First-principles data

Formula & Space group & Theory & Atomic volume [Å³ per atom] \\
\hline
AuAlGeSe$_4$ & C2, #5 & r²SCAN & 24.9 \\